DFT results

crystal, symmetry, theory, formation energy relative to the convex hull [meV per atom], cohesive energy E_c [eV per atom], ρ_calc [g cm⁻³]
C14H6Br2S4, "P2_1/c, no. 14", r2SCAN+rVV10, 237, 5.14, 2.20